{"formula": "the reaction CH2* → CH* + H* on Al-terminated Al3Ta(110)", "xc": "r2SCAN+rVV10//rev-vdW-DF2", "remark": "not checked against measurements", "ΔE_r (each adsorbed species calculated separately) [eV]": 0.69}